Computed values

1. NbVN₂ [#44], -1.2% uniaxial deformation along [001]: DFT-r2SCAN D(E) averaged from about 0.2 eV below to about 0.2 eV above E_F 0.108 states/eV per atom, E_strained − E_unstrained 2.257 meV atom⁻¹, uniaxial stress σ (positive in tension) -6.313 GPa
2. CaCdZn5Se7 [R3m]: DFT-PBEsol harmonic mean of the directional hole effective masses 0.455 m_e